First-principles data

With HSE06-D3(BJ) on r²SCAN+rVV10 geometries, we obtain for one H2 molecule on free-standing graphene with a divacancy whose 4 rim atoms are replaced by O (remark: r2SCAN+rVV10 missed its lab check on the few such cases measured; partly strain, at r2SCAN+rVV10's lattice constant) a relative energy of the membrane-crossing TS (free gas + sheet = 0) of 2.10 eV and a translocation barrier measured from the physisorption minimum of 2.17 eV.

With rev-vdW-DF2 on r²SCAN+rVV10 geometries, we obtain for one CO molecule on free-standing monolayer h-BN with a ten-atom hole (two fused rings) whose 8 rim atoms each carry one H (the relaxed defect's two sides differ, and one is called the upper) (remark: r2SCAN+rVV10 missed its lab check on the few such cases measured; partly strain, at r2SCAN+rVV10's lattice constant) a relative energy of the membrane-crossing TS (free gas + sheet = 0) of 0.138 eV and a barrier to pass through the sheet from its physisorption well on the upper side of 0.27 eV.